| crystal | symmetry | case | method | remark | result |
|---|---|---|---|---|---|
| Au2Ag3NiIn2 | Amm2, orthorhombic | - | MS-B86bl | doubtful: it includes the strain energy of another functional's geometry | energy of formation -0.06 eV/atom |
| KrF3 | P21/c, monoclinic | under 0.5 GPa | MN15 | - | computed band gap 6.62 eV |
| Zr4Co5Ag3Sn4 | P-43m, cubic | - | r2SCAN | doubtful | net moment 0.29 μB/atom |
| Zn4InPbSi2As8 | Amm2, orthorhombic | -1% strain applied along the [010] axis | PBEsol | - | volume 23.3 Å³/atom |